Task: estimate the r²SCAN result for a Si vacancy containing 3 H atoms close to the interface between HfO₂ and the underlying Si(001) (3.1 Å deep in Si, interface 1, top HfO₂/Si(001) interface) (remark: one site in one model; includes a wider rearrangement of the stack; its rebonding leaves an atom further out short of a bond; not checked against measurements).
Answer: energy to remove 3 H atoms to the free-atom limit, Fermi level at the top of the Si valence band 7.96 eV and binding energy relative to 3 atomic H (positive if bound), Fermi level at the center of the Si bandgap 8.63 eV